Calculated properties

According to r²SCAN, a (010) slab of HfZr2C3 (No. 12) (HfZrC2-terminated, with Zr2C2 beneath) has an outward relaxation of surface Zr atoms relative to the slab center of -0.12 Å, an outward relaxation of surface Hf atoms relative to the slab center of -0.17 Å and an outward relaxation of surface C atoms relative to the slab center of -0.08 Å.
At the r²SCAN level, a (110) slab of ringwoodite (magnesium orthosilicate) (terminated by half a layer of MgO2, with MgSiO2 beneath) shows an outward relaxation of surface Mg atoms relative to the slab center of 0.06 Å.
According to r2SCAN+rVV10, a (100) slab of PuSbTe (No. 129) (PuSbTe-terminated, with PuSbTe beneath) has an outward relaxation of surface Pu atoms relative to the slab center of -0.33 Å, an outward relaxation of surface Sb atoms relative to the slab center of -0.03 Å and an outward relaxation of surface Te atoms relative to the slab center of 0.20 Å.
At the r²SCAN level, a (120) slab of KLi3PbO4 (No. 2) (Li-terminated, with Li, Li and 3 O beneath) shows an outward relaxation of surface Li atoms relative to the slab center of -0.07 Å.
According to r²SCAN, a (010) slab of Sm(SeO3)Cl (No. 62) (O-terminated, with SmSeOCl beneath) has an outward relaxation of surface O atoms relative to the slab center of 0.01 Å.
At the r²SCAN level, a (210) slab of TaCoGe (No. 62) (Ge-terminated, with Ta beneath) shows an outward relaxation of surface Ge atoms relative to the slab center of 0.11 Å.
At the r2SCAN+U level, a (010) slab of Ca2TaVO6 (No. 14) (terminated by 2 O, with Ca beneath) shows an outward relaxation of surface O atoms relative to the slab center of -0.24 Å.
At the r²SCAN level, a (100) slab of zinc metasilicate (ZnSiO3) (No. 72) (O-terminated, with Si and 2 O beneath) shows an outward relaxation of surface O atoms relative to the slab center of -0.05 Å.
At the r²SCAN level, a (101) slab of ditungsten boride (W2B) (No. 140) (W-terminated, with B beneath) shows an outward relaxation of surface W atoms relative to the slab center of -0.20 Å.
According to r2SCAN+U, a (110) slab of Ca2CoSi2O7 (No. 113) (terminated by half a layer of Co, with 2 O beneath) has an outward relaxation of surface Co atoms relative to the slab center of -0.55 Å.
At the r²SCAN level, a (110) slab of half-Heusler ThPtSn (ThPtSn-terminated, with ThPtSn beneath) shows an outward relaxation of surface Th atoms relative to the slab center of -0.03 Å, an outward relaxation of surface Pt atoms relative to the slab center of -0.27 Å and an outward relaxation of surface Sn atoms relative to the slab center of 0.12 Å.
According to r²SCAN, a (103) slab of DyRh2Ge2 (No. 139) (Rh-terminated, with Ge beneath) has an outward relaxation of surface Rh atoms relative to the slab center of -0.37 Å.